- Al2B5N7 in C2: DFT (LDA) formation energy -1.44 eV per atom
- Cu6ZnO8 in Fm-3m, Mn substituting for Zn, 1 in 4: DFT-PBEsol DOS near E_F (about ±0.4 eV) 0.434 states/eV per atom, spin polarization ratio near the Fermi energy -0.55 %, maximum local spin moment 3.151 μ_B